Computed values

With GW (G0W0@PBE), we obtain for TaNbN2 (space group Pc) a computed E_gap of 0.66 eV.